First-principles data

Within PBEsol on rescaled r2SCAN geometries, Br trapped at a vacancy of Al in trigonal Ni2Al3 intermetallic (P-3m1) (the lowest of the inequivalent Al sites, Br next to 5 Ni and 3 Al) (remark: not checked against measurements; the lowest interstitial has a host atom off its site, which may take a high barrier to reach; includes the vacancy's move to another kind of site) is found to have a binding energy of interstitial bromine to the vacancy excluding ZPE (positive for attraction) of 3.35 eV and a vacancy trap binding energy for the bromine interstitial (attraction positive, r2SCAN ZPVE included) of 3.36 eV.